rMS-RPBEl gives TiAu4 intermetallic (C2/m, No. 12) a density of states N(E) averaged over approximately E_F ± 0.2 eV of 0.422 states/eV per atom.

GW (G0W0@HSE06) predicts that GeCl3 (R-3) (at 1 GPa) has an onset energy of strong light absorption (abs. coeff. 10/μm) of 6.895 eV and an extinction coefficient at 589 nm of 0.000.